Task: estimate the vdW-DF-C09 result for hexagonal WTi₂ReS₈ in P6̄m2, no. 187.
Answer: magnetic moment 0.03 μB per atom